Simulation summary

Compound & Symmetry & Case & Method & Remark & Result \\
\hline
niobium(IV) oxide (NbO₂) & C2/m, no. 12 & uniaxial strain ε = -4.5% along [001] & PET-OMAD-S (machine-learned potential) & doubtful: it relaxed to a cell whose proportions differ from the given one's by over 8% & elastic strain energy 5.811 meV/atom; uniaxial stress (tension positive) -6.619 GPa \\
GeRb₂Se₃ & C2/m, no. 12 & (001)-plane biaxial strain: +1.5% & PET-OMat-S (machine-learned potential) & - & elastic strain energy 1.146 meV/atom; average in-plane stress (tensile positive) 0.322 GPa \\
ordered CdS₀.₆Se₀.₄ & R3m, no. 160 & +3% equibiaxial strain in (0001), other strain components zero & Stillinger-Weber (force field) & - & elastic strain energy 19.97 meV/atom; average in-plane stress (tensile positive) 3.897 GPa \\
AgK₅S₃ & P-62m, no. 189 & (0001)-plane biaxial strain: +3% & DFT (PBEsol) & - & elastic strain energy 9.354 meV/atom; average in-plane stress (tensile positive) 1.475 GPa \\
ordered Si₀.₇₅Ge₀.₂₅O₂ & R-3, no. 148 & (0001)-plane biaxial strain: -1.5% & DFT (PBEsol) & - & elastic strain energy 6.673 meV/atom; average in-plane stress (tensile positive) -9.102 GPa \\
moly disulfide (MoS₂) & - & 2D slab, biaxial strain ε∥ = +1% & DFT (PBEsol) & - & elastic strain energy 2.691 meV/atom; avg. in-plane σ2D (tension > 0) 1.669 N/m \\
ordered Ta₀.₂₅Nb₀.₇₅Co₂ & R3m, no. 160 & (0001)-plane biaxial strain: +3% & CHGNet 0.3.0 (machine-learned potential) & - & elastic strain energy 15.37 meV/atom; average in-plane stress (tensile positive) 6.266 GPa \\
rock-salt CaSe & Fm-3m & -0.75% uniaxial strain along [110] & PET-OMat-S+D3(BJ) (machine-learned potential) & - & elastic strain energy 0.361 meV/atom; uniaxial stress (tension positive) -0.608 GPa \\
PtPdAu6 & P4/mmm & +2.4% biaxial strain in the (001) plane & MACE-MPA-0 (machine-learned potential) & - & elastic strain energy 5.161 meV/atom; average in-plane stress (tensile positive) 1.798 GPa \\
ordered W₀.₇₅Mo₀.₂₅O₃ & I4mm, no. 107 & (001)-plane biaxial strain: -1% & DFT (PBEsol) & - & elastic strain energy 4.122 meV/atom; average in-plane stress (tensile positive) -4.444 GPa \\
PbSe₅Sn₄ & I4/mmm, no. 139 & (001)-plane biaxial strain: +0.8% & DFT (PBEsol) & - & elastic strain energy 1.531 meV/atom; average in-plane stress (tensile positive) 1.165 GPa \\
stannite copper zinc tin selenide & - & (110)-plane biaxial strain: -2.4% & MACE-MPA-0 (machine-learned potential) & - & elastic strain energy 8.341 meV/atom; average in-plane stress (tensile positive) -2.341 GPa \\
nevskite (bismuth monoselenide) & P-3m1, no. 164 & (0001)-plane biaxial strain: +1.6% & GFN1-xTB (tight binding) & - & elastic strain energy 3.004 meV/atom; average in-plane stress (tensile positive) 1.124 GPa \\
PdSi₂Ti & Pmn2₁, no. 31 & uniaxial [100] strain of +3%, laterally clamped & PET-MAD-S 1.6 (machine-learned potential) & - & elastic strain energy 8.938 meV/atom; uniaxial stress (tension positive) 6.441 GPa \\
barium metatitanate (BaTiO₃) & Amm2, no. 38 & (010)-plane biaxial strain: -1.5% & rigid-ion Morse (force field) & doubtful & elastic strain energy 6.487 meV/atom; average in-plane stress (tensile positive) -5.518 GPa \\
In4PAs3 & Pmm2 & +2.4% biaxial strain in the (001) plane & GFN1-xTB (tight binding) & - & elastic strain energy 4.707 meV/atom; average in-plane stress (tensile positive) 1.152 GPa \\
Cu₂O₂Pb & C2/c, no. 15 & +2.25% shear, axes [001] and [010] & DFT (r2SCAN) & - & elastic strain energy 0.507 meV/atom; shear component of the stress tensor 0.497 GPa \\
ScSi₂Sn₂Sr & Amm2, no. 38 & -1.5% equibiaxial strain in (001), other strain components zero & DFT (LDA) & doubtful & elastic strain energy 4.830 meV/atom \\
HfZrTiN3 & C2/m & +1% biaxial strain in the (001) plane, other dimensions held & PET-OMat-S (machine-learned potential) & - & elastic strain energy 3.560 meV/atom; average in-plane stress (tensile positive) 5.022 GPa \\
ordered WSe₀.₅Te₁.₅ & - & 2D slab, ΔL/L0 = +3% along the in-plane direction orthogonal to a shortest lattice vector, other dimensions clamped & DFT (PBE) & - & elastic strain energy 8.471 meV/atom; uniaxial stress as force per unit width (positive for tension) 2.594 N/m \\
InGaAl2O6 & R3 & +3% uniaxial strain along [11-20], other dimensions held & DFT (PBE) & - & elastic strain energy 9.413 meV/atom; uniaxial stress (tension positive) 10.18 GPa \\
layered perovskite La₂Li₂O₁₀Ti₃ & - & +2% equibiaxial strain in (110), other strain components zero & DFT (PBEsol) & - & elastic strain energy 7.626 meV/atom; average in-plane stress (tensile positive) 5.626 GPa \\
ordered Cd₀.₂₅Zn₀.₇₅S₀.₅Te₀.₅ & P-4m2, no. 115 & (001)-plane biaxial strain: -1.6% & Stillinger-Weber (force field) & - & elastic strain energy 4.450 meV/atom; average in-plane stress (tensile positive) -1.821 GPa \\
AgLaSTe & P2₁/c, no. 14 & (010)-plane biaxial strain: +0.8% & DFT (LDA) & - & elastic strain energy 1.046 meV/atom; average in-plane stress (tensile positive) 0.857 GPa \\